r2SCAN predicts that P_O in monoclinic HfO₂ (O sublattice position coordinated by 3 Hf atoms, mean separation 2.08 Å, total spin magnetization 1 μB (charge state 0), 0 μB (charge state -1)) (remark: one charge is never the lowest (negative U); the host also self-traps holes; such barriers missed their lab check, and real ones can be far lower) has a classical activation energy for hole capture at charge -1, from the CC diagram of 0.94 eV and a Marcus barrier height for hole trapping at the defect with charge -1 of 0.76 eV.